Computed values

At the hybrid DFT (HSE06) level, VGaO3 (space group R3c) shows a calculated band gap E_g of 2.80 eV.

According to DFT (r2SCAN), Hf3NbC2N2 (space group R3m) has a calculated band gap E_g of 0.00 eV.

At the evGW0@r2SCAN level, ordered InTe0.5Se0.5 (space group P3m1) shows a calculated band gap E_g of 1.01 eV.

According to r2SCAN+D3(BJ), Zr2TiSn2Se10 (space group P3m1) has a calculated band gap E_g of 0.36 eV.

According to DFT (PBEsol), a sheet of Sn2SeTe (-2.4% biaxial strain in its plane) has a calculated band gap E_g of 0.00 eV.

At the DFT (PBEsol) level, Cu4Ge2TeSSe4 (space group Cm) (-1% biaxial strain in the (010) plane) shows a calculated band gap E_g of 0.00 eV.

According to DFT (r2SCAN), AuGaS2 (space group I-42d) (on the lattice of AgGaS2) has a calculated band gap E_g of 0.31 eV.

At the evGW@r2SCAN level, SbGa3Se6 (space group P21/m) shows a calculated band gap E_g of 1.72 eV.

According to DFT (r2SCAN), MnFePtNi5 (space group Amm2) (on the lattice of MnFeCoNi5) has a calculated band gap E_g of 0.00 eV.

At the DFT (r2SCAN) level, Rh3Zn (space group Imm2) shows a calculated band gap E_g of 0.00 eV.

At the optPBE-vdW level, TiPtSi (space group P-62m) shows a calculated band gap E_g of 0.00 eV.

At the DFT (PBEsol) level, TlAlPAs (space group Cm) shows a calculated band gap E_g of 0.22 eV.

At the DFT (r2SCAN) level, SbSeO (space group I4/mmm) (on the lattice of SbSO) shows a calculated band gap E_g of 0.00 eV.

According to hybrid DFT (HSE06), Pb2ZnSnTe4 (space group P4/mmm) (at 1.5 GPa) has a calculated band gap E_g of 0.00 eV.

At the DFT (PBEsol) level, La3SnN2 (space group I4/mmm) (at 3 GPa) shows a calculated band gap E_g of 0.00 eV.

According to LAK, MoCo2B4 (space group Immm) has a calculated band gap E_g of 0.00 eV.